Simulation summary

| compound | case | theory | remark | result |
|---|---|---|---|---|
| N on O's site near the interface of amorphous Al2O3 on amorphous InGaZnO4 | 0.6 Å into the amorphous InGaZnO4 from interface 2 | r2SCAN meta-GGA | one site in one model; one charge is only metastable; the glass itself may hold the carrier; includes a wider rearrangement of the stack; an unsure charge correction; its depth differs with its charge; the same calculation in HSE06 missed its lab check | Et − Ev (+4/+3), a-InGaZnO₄ 1.67 eV |
| complex of a Si vacancy and 3 added H near the a-SiO₂/a-InGaZnO₄ interface | a-SiO₂ side of interface 1, d = 1.8 Å | HSE06 hybrid DFT | one site in one model; a metastable level; includes a wider rearrangement of the stack; an unsure charge correction; this method missed its lab check | Et − Ev (0/-1), a-InGaZnO₄ 1.31 eV |